DFT results

compound  symmetry  case  functional  remark  result
Ti$_6$NiBi$_2$  P31m  neutral Vac$_{Ti}$ defect (13-fold site), 27-atom supercell  PBEsol  -  near-Fermi-level density of states (DOS, window half-width ≈ 0.4 eV) 1.115 states/eV per atom
RhAuIn$_4$ (101) surface  P4/mmm  11.1 Å slab  HSEsol  -  work function φ 4.09 eV
Rh$_3$Mg$_2$Ga  P4/mmm  -  HSE06  -  calculated band gap 0.00 eV
LaNi$_6$Si$_4$  P$\bar{6}$m2  In$_{Si}$ defect (9-fold site), 1 out of 12  r2SCAN+rVV10  -  near-Fermi-level density of states (DOS, window half-width ≈ 0.4 eV) 0.538 states/eV per atom
Hf$_4$ZrC$_2$N$_3$ (100) surface  C2/m  9.3 Å slab  r²SCAN  -  E$_{surf}$ 2.92 J m-2
RbNaMg$_2$P$_2$  P4mm  Cs$_{Rb}$ defect, 1 out of 8  r²SCAN  -  unit-cell edge length a 4.373 Å; cell length c 8.003 Å; average distance from the impurity site to the 13 nearest atoms 3.772 Å; volumetric strain based on volume per atom 1.242 %
PdSn  P6$_3$/mmc  -  r²SCAN  -  near-Fermi-level density of states (DOS, window half-width ≈ 0.2 eV) 0.448 states/eV per atom; Fermi-surface average of v$_F$ 8.564 10⁵ m/s
TaB$_2$ (110) surface  I4$_1$/amd  11.2 Å slab  r2SCAN+D3(BJ)+SOC  doubtful: it includes the strain energy of another functional's geometry  E$_{surf}$ 2.27 J m-2